First-principles data

Experimentally, GaAs (sphalerite, F-43m) at ambient pressure has a band gap of 1.43 eV (at Γ). When zinc-blende GaAs (F-43m) (at 3 GPa) is calculated with HSE, the theoretical lowest direct bandgap is 1.619 eV.